Computed values

(Mg, Zr)-codoped w-AlN with Mg on 8.33% and Zr on 8.33% of cation sites, (0001) thin film under -3% biaxial strain, one quasirandom Al₄₀Mg₄Zr₄N₄₈ supercell by LDA (remark: the same calculation in r2SCAN+rVV10 missed its lab check) → electromechanical coupling factor kt² 5.5 %
Gd-doped wurtzite GaN with Gd on 33.3% of cation sites, (0001) thin film under -3% biaxial strain, one quasirandom Ga₃₂Gd₁₆N₄₈ supercell by PBEsol (remark: not checked against measurements) → electromechanical coupling factor kt² 1.5 %
(Ca, Hf)-codoped w-AlN with Ca on 16.7% and Hf on 16.7% of cation sites, (0001) thin film under -2% biaxial strain, one quasirandom Al₃₂Ca₈Hf₈N₄₈ supercell by LDA (remark: the same calculation in r2SCAN+rVV10 missed its lab check) → electromechanical coupling factor kt² 7.3 %
(Li, Ta)-codoped w-GaN with Li on 12.5% and Ta on 12.5% of cation sites, fully relaxed, single Ga₃₆Li₆Ta₆N₄₈ SQS by PBEsol (remark: not checked against measurements; the gap is narrow, which makes responses unsure; functionals disagree widely) → electromechanical coupling factor kt² 0.2 %
wurtzite AlN alloyed with In at 25% of cation sites, where In-containing and In-free basal cation planes alternate, relaxed lattice, Al₃₆In₁₂N₄₈ simulation cell by HSE06 (remark: the same calculation in r2SCAN+rVV10 missed its lab check) → electromechanical coupling factor kt² 4.4 %
wurtzite AlN with 6.25% Zn on the cation sublattice compensated by V_N on 2.08% of N sites, fully relaxed, single Al₄₅Zn₃N₄₇ SQS by HSE06 (remark: the same calculation in r2SCAN+rVV10 missed its lab check) → electromechanical coupling factor kt² 7.7 %
Sc-doped wurtzite AlN with Sc on 41.7% of cation sites, (0001) thin film under +1% biaxial strain, one quasirandom Al₂₈Sc₂₀N₄₈ supercell by r2SCAN (remark: the same calculation in r2SCAN+rVV10 missed its lab check; functionals disagree widely) → electromechanical coupling factor kt² 33.7 %
(Mg, Si)-codoped w-Al₀.₇₅Sc₀.₂₅N with Mg on 2.08% and Si on 2.08% of cation sites, fully relaxed, single Al₃₄Sc₁₂SiMgN₄₈ SQS by PBEsol (remark: the same calculation in r2SCAN+rVV10 missed its lab check) → electromechanical coupling factor kt² 16.9 %
(Mg, Zr)-codoped w-AlN with Mg on 16.7% and Zr on 16.7% of cation sites, (0001) thin film under +1% biaxial strain, one quasirandom Al₃₂Mg₈Zr₈N₄₈ supercell by r2SCAN (remark: the same calculation in r2SCAN+rVV10 missed its lab check) → electromechanical coupling factor kt² 21.4 %
B-doped wurtzite GaN with B on 8.33% of cation sites, (0001) thin film under -2% biaxial strain, one quasirandom Ga₄₄B₄N₄₈ supercell by r2SCAN (remark: not checked against measurements) → electromechanical coupling factor kt² 0.0 %
wurtzite-type Al₀.₇₅Sc₀.₂₅N containing O at 6.25% of anion sites and charge-balancing cation vacancies at 2.08% of cation sites, (0001) thin film under 0% biaxial strain, one quasirandom Al₃₅Sc₁₂N₄₅O₃ supercell by PBEsol (remark: the same calculation in r2SCAN+rVV10 missed its lab check) → electromechanical coupling factor kt² 15.7 %
wurtzite Al0.75Sc0.25N with Zn on 8.33% of the cation sites and Ti on 8.33% of the cation sites, stress-free, one quasi-random Al28Sc12Ti4Zn4N48 cell by PBEsol (remark: the same calculation in r2SCAN+rVV10 missed its lab check) → electromechanical coupling factor kt² 20.5 %
(Mg, Sn)-codoped w-AlN with Mg on 8.33% and Sn on 8.33% of cation sites, fully relaxed, single Al₄₀Mg₄Sn₄N₄₈ SQS by r2SCAN+rVV10 (remark: this method missed its lab check) → electromechanical coupling factor kt² 8.3 %
wurtzite Al0.75Sc0.25N with Ge on 6.25% of the cation sites and compensating vacancies on 2.08% of the cation sites, stress-free, one quasi-random Al32Sc12Ge3N48 cell by r2SCAN (remark: the same calculation in r2SCAN+rVV10 missed its lab check) → electromechanical coupling factor kt² 14.0 %
wurtzite GaN with Be on 6.25% of the cation sites and compensating vacancies on 2.08% of the N sites, stress-free, one quasi-random Ga45Be3N47 cell by r2SCAN (remark: not checked against measurements) → electromechanical coupling factor kt² 1.5 %
Sc-doped wurtzite GaN with Sc on 8.33% of cation sites, (0001) thin film under -2% biaxial strain, one quasirandom Ga₄₄Sc₄N₄₈ supercell by PBEsol (remark: not checked against measurements) → electromechanical coupling factor kt² 1.0 %
(Ca, Zr)-codoped w-AlN with Ca on 16.7% and Zr on 16.7% of cation sites, (0001) thin film under +3% biaxial strain, one quasirandom Al₃₂Ca₈Zr₈N₄₈ supercell by r2SCAN (remark: the same calculation in r2SCAN+rVV10 missed its lab check) → electromechanical coupling factor kt² 21.0 %
In-doped wurtzite GaN with In on 8.33% of cation sites, (0001) thin film under -2% biaxial strain, one quasirandom Ga₄₄In₄N₄₈ supercell by r2SCAN+rVV10 (remark: not checked against measurements) → electromechanical coupling factor kt² 1.0 %
wurtzite AlN with Y on 25% of the cation sites, stress-free, one quasi-random Al36Y12N48 cell by r2SCAN+rVV10 (remark: this method missed its lab check) → electromechanical coupling factor kt² 11.2 %
wurtzite-type GaN, (0001) film, equibiaxial strain -2% (tensile positive) by LDA (remark: not checked against measurements) → electromechanical coupling factor kt² 0.9 %
La-doped wurtzite GaN with La on 16.7% of cation sites, (0001) thin film under 0% biaxial strain, one quasirandom Ga₄₀La₈N₄₈ supercell by r2SCAN (remark: not checked against measurements) → electromechanical coupling factor kt² 1.9 %
wurtzite ZnO with Li on 25% of the cation sites and Sc on 25% of the cation sites, stress-free, one quasi-random Zn24Li12Sc12O48 cell by LDA (remark: not checked against measurements) → electromechanical coupling factor kt² 35.7 %
(Zn, Ti)-codoped w-AlN with Zn on 8.33% and Ti on 8.33% of cation sites, (0001) thin film under -3% biaxial strain, one quasirandom Al₄₀Zn₄Ti₄N₄₈ supercell by LDA (remark: the same calculation in r2SCAN+rVV10 missed its lab check) → electromechanical coupling factor kt² 3.6 %
(Mg, Sn)-codoped w-AlN with Mg on 4.17% and Sn on 4.17% of cation sites, fully relaxed, single Al₄₄Mg₂Sn₂N₄₈ SQS by r2SCAN+rVV10 (remark: this method missed its lab check) → electromechanical coupling factor kt² 7.2 %
(Zn, Hf)-codoped w-AlN with Zn on 8.33% and Hf on 8.33% of cation sites, (0001) thin film under +1% biaxial strain, one quasirandom Al₄₀Zn₄Hf₄N₄₈ supercell by PBEsol (remark: the same calculation in r2SCAN+rVV10 missed its lab check) → electromechanical coupling factor kt² 12.7 %
(Be, Ge)-codoped w-AlN with Be on 25% and Ge on 25% of cation sites, fully relaxed, single Al₂₄Be₁₂Ge₁₂N₄₈ SQS by PBEsol (remark: the same calculation in r2SCAN+rVV10 missed its lab check) → electromechanical coupling factor kt² 2.9 %
wurtzite Zn₀.₆₇Mg₀.₃₃O with hafnium substituted on 4.17% of cation sites and a compensating cation-vacancy concentration of 4.17% of cation sites, fully relaxed, single Zn₂₈Mg₁₆Hf₂O₄₈ SQS by r2SCAN+rVV10 (remark: not checked against measurements) → electromechanical coupling factor kt² 23.7 %
wurtzite Al0.75Sc0.25N with Gd on 8.33% of the cation sites, stress-free, one quasi-random Al32Sc12Gd4N48 cell by PBEsol (remark: the same calculation in r2SCAN+rVV10 missed its lab check) → electromechanical coupling factor kt² 18.8 %
(Ca, Nb)-codoped w-GaN with Ca on 33.3% and Nb on 16.7% of cation sites, fully relaxed, single Ga₂₄Ca₁₆Nb₈N₄₈ SQS by r2SCAN (remark: not checked against measurements; functionals disagree widely) → electromechanical coupling factor kt² 1.7 %
Sc-doped wurtzite GaN with Sc on 41.7% of cation sites, (0001) thin film under -3% biaxial strain, one quasirandom Ga₂₈Sc₂₀N₄₈ supercell by LDA (remark: not checked against measurements) → electromechanical coupling factor kt² 2.9 %
(Ca, Ge)-codoped w-AlN with Ca on 4.17% and Ge on 4.17% of cation sites, fully relaxed, single Al₄₄Ca₂Ge₂N₄₈ SQS by r2SCAN+rVV10 (remark: this method missed its lab check) → electromechanical coupling factor kt² 6.8 %
Ga-doped wurtzite Al₀.₇₅Sc₀.₂₅N with Ga on 8.33% of cation sites, (0001) thin film under +3% biaxial strain, one quasirandom Al₃₂Sc₁₂Ga₄N₄₈ supercell by r2SCAN (remark: the same calculation in r2SCAN+rVV10 missed its lab check) → electromechanical coupling factor kt² 27.0 %